r2SCAN + spin-orbit coupling predicts that electrons in CdBeS2 (space group Pmc21) has a thermopower S with 1e+18 carriers/cm³ at 900 K of -471 μV/K, a thermopower S with 1e+19 carriers/cm³ at 900 K of -277 μV/K and a thermopower S with 1e+20 carriers/cm³ at 900 K of -114 μV/K.

r2SCAN + spin-orbit coupling gives electrons in Ba2SnSe2S2 (space group P21/m) a largest ratio of power factor to scattering time at 300 K with a thermopower of at least 100 μV/K in magnitude of 3.4 ×10¹⁰ W/(m K² s).

GGA-PBEsol predicts that L21 Co2CrGa has a majority-spin plasma energy of 2.5 eV, a majority-spin electronic density of states N_↑(E_F) of 0.96 per eV per atom, a λ (majority spin) of 0.44, a transport e-ph coupling strength of majority-spin electrons of 0.59, a Drude plasma energy ħω_p in the minority-spin channel of 0.50 eV and a minority-spin density of states at the Fermi level of 0.023 per eV per atom.

r2SCAN + spin-orbit coupling predicts that free holes in PbZrO3 (lead zirconium oxide) (space group R-3) has a thermopower S with 1e+18 carriers/cm³ at 900 K of 675 μV/K, a thermopower S with 1e+19 carriers/cm³ at 900 K of 477 μV/K, a thermopower S with 1e+20 carriers/cm³ at 900 K of 283 μV/K and a thermopower S with 1e+21 carriers/cm³ at 900 K of 109 μV/K.

r²SCAN gives ordered TiGe0.5Si0.5 (space group Amm2) a superconducting transition temperature for μ* = 0.10 of 0.00 K and a superconducting transition temperature for μ* = 0.16 of 0.00 K.

HSE gives AgCu5F12 (space group P-1) an optical permittivity ε_opt of 2.68, a refractive index of 1.64, a linear birefringence of 0.166, a sub-bandgap reflectance of 0.058 and an electronic contribution to the polarizability of 18.6 Å³ per formula unit.

r²SCAN gives SrGe4O9 (space group P321) a dominant Raman mode frequency of 565 cm⁻¹, a percentage contribution of the strongest mode to the total integrated Raman intensity of 18, a Raman scattering efficiency of the most intense mode of 62 ×10⁻⁹ per cm per sr, a differential Raman cross section per unit volume summed over all lines of 350 ×10⁻⁹ per cm per sr and a directionally averaged high-frequency permittivity of 3.21.

r²SCAN gives LaB2O4F (space group Pbca) an average La vibrational frequency ω_av of 134 cm⁻¹, an average B vibrational frequency ω_av of 912 cm⁻¹, an average O vibrational frequency ω_av of 524 cm⁻¹ and an average F vibrational frequency ω_av of 240 cm⁻¹.